Simulation summary

formula; symmetry; system; functional; remark; result
BiCa; No. 123; -; r2SCAN; -; average volume per atom 30.7 A^3/atom
InZnHf4C2(11-20); No. 187; t_film = 4.9 Å; HSE06; -; computed band gap Eg 0.00 eV
AlLa5Se8; No. 82; neutral vacant lanthanum site (VLa) (site 1 of 2), 28-atom host supercell, chemical potentials taken from the elemental phases; LDA; doubtful: it includes the strain energy of another functional's geometry; defect formation energy 4.23 eV
NaYTl2Cl6; R-3; (11-20) surface, 7.5 Å film; PBEsol; -; computed band gap Eg 3.82 eV
NbMoS2Se2; Cm; sheet, 2 layers; r²SCAN+D3(BJ); -; "average nearest-neighbor distance ⟨dNN⟩ 2.461 angstrom; distance between the outermost atomic planes 9.392 angstrom; mean layer spacing 6.168 angstrom"
Y3ZnGa3Ge2; P-62m; (10-10) surface, 6.1 Å film; r2SCAN; -; E_surf 1.02 J/m2
AlCuSTe; No. 9; -; r2SCAN; -; computed band gap Eg 1.84 eV
InAlCr2Se6; No. 8; -; PBEsol+DMFT; -; "maximum dynamically screened moment of a d shell in the paramagnetic state 3.284 μ_B; max. instantaneous d moment 3.475 μ_B"
H6AlO4I; No. 15; mercury at the aluminum position (HgAl), 1 out of 4; PBEsol+D3(BJ); -; "net magnetic moment of the simulation cell (spin only) 0.999 μ_B; largest on-site spin moment 0.211 μ_B"
Cu2NiAu3Ag3In6; R3; -; r2SCAN; -; "theoretical density 10.20 g/cm3; average nearest-neighbor distance ⟨dNN⟩ 2.696 angstrom; lattice parameter a 7.784 angstrom; cell length c 16.65 angstrom; average distance from Ni to its 11 nearest neighbors 2.816 angstrom; average distance from Cu to its 11 nearest neighbors 2.836 angstrom"
AlCuRhTi; No. 216; neutral vacant copper site (VCu), 32-atom supercell; r2SCAN; -; DOS within ~0.4 eV of EF 0.688 states/eV per atom
Y6AsPSb4; No. 65; -; CHGNet 0.3.0 (machine-learned potential); -; "isotropic shear modulus μ (Hill approximation) 9.63 GPa; Young's modulus (Voigt–Reuss–Hill average) 27.16 GPa; energy of mixing ΔE_mix (reference states: Y3PSb2 and Y3AsSb2, both in space group I4/mmm) 0.054 meV/atom; Voigt-Reuss-Hill Poisson ratio ν_VRH 0.410; vL (polycrystal) 3.372 km s⁻¹; vt (polycrystal) 1.317 km s⁻¹"